| Crystal | Space group | Method | ΔHf [eV atom⁻¹] |
|---|---|---|---|
| hexagonal Li₂Cd | P6₂22 | r2SCAN | -0.18 |